the Σ5 (001) twist grain boundary in L12 Al3Sc by r²SCAN -> closest Al-Al approach 2.59 Å, minimum Al-Sc distance 2.82 Å, closest Sc-Sc approach 3.96 Å
Σ27 (552)[1-10] symmetric tilt grain boundary in fcc Al by r²SCAN -> closest Al-Al approach 2.68 Å
Σ35 (513)[11-2] symmetric tilt grain boundary in CsCl-type NiAl by r²SCAN -> closest Al-Al approach 2.62 Å, minimum Al-Ni distance 2.27 Å, closest Ni-Ni approach 2.38 Å
the Σ57 (445)[1-10] symmetric tilt grain boundary in CsCl-type RhAl by r²SCAN (remark: a lower structure may exist) -> closest Al-Al approach 2.45 Å, minimum Al-Rh distance 2.32 Å, closest Rh-Rh approach 2.82 Å
Σ11 (441)/(-2-25)[1-10] asymmetric tilt grain boundary in CsCl-type RuAl by r²SCAN -> closest Al-Al approach 2.45 Å, minimum Al-Ru distance 2.32 Å, closest Ru-Ru approach 2.67 Å
the Σ13 (431)[-111] symmetric tilt grain boundary in CsCl-type IrAl by r²SCAN -> closest Al-Al approach 2.64 Å, minimum Al-Ir distance 2.41 Å, closest Ir-Ir approach 2.75 Å
Al3Ru2 (space group I4/mmm, no. 139), Os2Al3-type structure, in tension along [100], other stresses relaxed by r²SCAN -> shortest Al–Al bond length at peak stress among bonds present in the unstrained crystal 2.72 Å, d_max(Al–Al) at peak stress over the neighbour pairs of the undeformed lattice 3.46 Å, shortest interatomic distance d(Ru–Al) at the highest stress for pairs that were neighbours before straining 2.59 Å, length of the longest original Ru–Al bond at the stress maximum 2.72 Å, shortest Ru–Ru bond length at peak stress among bonds present in the unstrained crystal 2.98 Å, d_max(Ru–Ru) at peak stress over the neighbour pairs of the undeformed lattice 2.98 Å
delta-Al3Pd2 by rev-vdW-DF2 -> nearest-neighbour Al-Al distance 2.869 Å, minimum Al-Pd distance 2.529 Å, nearest-neighbour Pd-Pd distance 2.943 Å
(114)[1-10] symmetric tilt grain boundary in θ-CuAl2 by r²SCAN (remark: may include another fault beside the boundary) -> closest Al-Al approach 2.63 Å, minimum Al-Cu distance 2.41 Å, closest Cu-Cu approach 2.34 Å
Al8Mo3 (space group C2/m, no. 12) by rev-vdW-DF2 -> nearest-neighbour Al-Al distance 2.655 Å, minimum Al-Mo distance 2.552 Å, nearest-neighbour Mo-Mo distance 3.355 Å
Al2Hf3 (space group P42/mnm, no. 136) by rev-vdW-DF2 -> nearest-neighbour Al-Al distance 2.588 Å, minimum Al-Hf distance 2.734 Å, nearest-neighbour Hf-Hf distance 3.207 Å
D023 Al3Zr (space group I4/mmm, no. 139) by rev-vdW-DF2 -> nearest-neighbour Al-Al distance 2.834 Å, minimum Al-Zr distance 2.836 Å
sigma-phase AlTa2 by rev-vdW-DF2 -> nearest-neighbour Al-Al distance 2.682 Å, minimum Al-Ta distance 2.774 Å, nearest-neighbour Ta-Ta distance 2.577 Å
FeSi-type AlPd by rev-vdW-DF2 -> nearest-neighbour Al-Al distance 3.022 Å, minimum Al-Pd distance 2.568 Å, nearest-neighbour Pd-Pd distance 3.008 Å
Rh2Al5 (space group P63/mmc) by rev-vdW-DF2 -> nearest-neighbour Al-Al distance 2.685 Å, minimum Al-Rh distance 2.451 Å, nearest-neighbour Rh-Rh distance 3.090 Å
Al4Ni3 (space group Ia-3d, no. 230) by rev-vdW-DF2 -> nearest-neighbour Al-Al distance 2.646 Å, minimum Al-Ni distance 2.442 Å, nearest-neighbour Ni-Ni distance 2.779 Å
Al3Pt5 (space group Pbam, no. 55) by rev-vdW-DF2 -> nearest-neighbour Al-Al distance 3.051 Å, minimum Al-Pt distance 2.534 Å, nearest-neighbour Pt-Pt distance 2.757 Å